CdCu2S4Ti [I-42m, tetragonal], uniaxial [100] strain of -0.5% by DFT-LDA => calculated minimum vertical band gap 0.797 eV
Cd2Li2Rb2S3Se [C2, monoclinic] by optB88-vdW (remark: doubtful: it includes the strain energy of another functional's geometry) => energy of mixing ΔE_mix (reference states: RbLiCdS2 and RbLiCdSe2, both in space group I-4m2) 3.027 meV atom⁻¹
CuGaSTe [P-3m1, trigonal] by DFT-LDA (remark: without LO-TO splitting) => maximum zone-center phonon frequency (no LO-TO splitting) 324 cm-1
Hg2GeSiAs4 [I-4], +2% uniaxial strain along [001] by r2SCAN meta-GGA (remark: without LO-TO splitting) => maximum zone-center phonon frequency (no LO-TO splitting) 362 cm-1